We ran r²SCAN+U on Sr5Ca3Mn6Fe2O24 (space group Pm) and found that its N(EF) is 0.063 per eV per atom.
We ran r²SCAN on Au4Mg5Zn4 (space group No. 87) and found that its N(EF) is 0.26 per eV per atom.
When V4C3S (space group P63/mmc) is calculated with r²SCAN, the N(EF) is 0.37 per eV per atom.
We ran r²SCAN on LaNi2Si4Y (space group No. 38) and found that its N(EF) is 0.36 per eV per atom.